First-principles data

* an O vacancy with added Cl near the interface of amorphous SiO2 on amorphous InGaZnO4, 0.8 Å into the amorphous InGaZnO4 from interface 1: HSE (remark: one site in one model; the glass itself may hold the carrier; this method missed its lab check) transition level above valence band of amorphous InGaZnO4 (+3/+2) 0.20 eV, transition level above valence band of amorphous InGaZnO4 (+2/+1) 0.47 eV